[HSE03] GaAl4P5 in R3m, (11-20) surface, 7.7 Å film: ionization potential = 6.06 eV
[BLYP] alpha-PbO2-type SnO2 in Pbcn, #60, point defect V_{O}^{0}, 48-atom supercell, O-rich conditions (remark: doubtful: it includes the strain energy of another functional's geometry): formation energy = 3.10 eV
[PBE] (110) InP surface, 12.6 Å slab: ionization potential = 5.19 eV [experimental value: ionisation energy = 5.69 eV ((110) face, photothreshold)]
[PET-OMat-S (machine-learned potential)] Zn2Cd3S4Te in I-4m2, #119: bulk modulus = 53 GPa
[PBE] AlH3 in R-3c, (11-20) surface, 11.2 Å film: γ_surf = 0.56 J/m2
[PBE0@PBE] (11-20) ordered Mg0.5Cd0.5S surface in P3m1, #156, 4.1 Å slab: electron affinity (EA) = 2.91 eV
[MACE-MPA-0 (machine-learned potential)] ordered Ga0.5Al0.5P in P-4m2, #115, point defect P_{Al}^{0}, 32-atom simulation cell, with respect to the elemental phases: formation energy = 2.68 eV
[PBEsol] YSc5N6 in P-3m1, neutral N vacancy (site 2 of 3), 36-atom cell, from the pure elements: formation energy = 3.24 eV
[PBE+D3(BJ)] 2H-GaS: lattice parameter along the a axis = 3.593 Å, lattice parameter c = 15.44 Å, crystallographic density D_x = 3.917 g/cm³, mean nearest-neighbour distance = 2.342 Å, average spacing between neighboring layers = 7.722 Å [experimental value: a = 3.59, c = 15.49 Å (hexagonal, layered), density = 3.86 g/cm³ (298 K)]
[PBE+D3] Ga5AlP6 in P3m1, #156, point defect Zn_{Al}, 1 of 4 replaced (remark: doubtful: a missing or small moment may come from starting with too little spin, or none): total spin moment m_s of the cell = 0.000 μB, largest local spin magnetic moment μ_spin = 0.000 μB
[PBEsol] In2GaAlS6 in R3, neutral H interstitial, 30-atom cell: largest host-atom relaxation distance = 0.336 Å
[r2SCAN] Zn4SnSiO8 in F-43m, #216: static ε_r = 14.3
[rev-vdW-DF2] Sc2Ge2S5 in P-3m1, #164, point defect Ti_{Sc}, 1 of 8 replaced: substitution energy E_sub = 1.85 eV
[RPBE] (001) ReSTe surface in F-43m, #216, 5.1 Å slab: vacuum work function = 4.66 eV
[PET-MAD-S 1.6+D3(BJ) (machine-learned potential)] ordered InSe0.5S0.5 in P6_3mc, #186, two-dimensional (2D) nanosheet, 3 ML: energy of cleavage = 0.32 J/m2
[PBE0@PBE] Bi3SbTe6 in Cm, sheet, 2 layers (remark: doubtful): electron affinity (EA) = 4.06 eV